First-principles data

InZnSiN3 [Cc], +1.2% biaxial strain in the (001) plane by DFT-PBEsol => average volume per atom 12 Å³/atom